DFT results

DFT (r2SCAN) run on Zr₆Ge₂Si (P6̄2m) finished: zirconium 4d density of states at the Fermi energy per eV per zirconium atom = 0.62, germanium 4s density of states at the Fermi energy per eV per germanium atom = 0.006, germanium 4p density of states at the Fermi energy per eV per germanium atom = 0.15, silicon 3p density of states at the Fermi energy per eV per silicon atom = 0.050
r²SCAN+rVV10 run on Tl4TeSe2 (Cmcm) finished: ρλ along the worst axis = 252 ×10⁻¹⁶ Ω m²